Computed values

The (110) surface of HfTaMn2 (P4/mmm) (6.5 Å film) was studied in r2SCAN, where its density of states within about 0.2 eV of the Fermi level equals 0.764 states/eV per atom, its spin polarisation near the Fermi level equals -47.32 % and its largest spin moment on one atom equals 2.772 μB.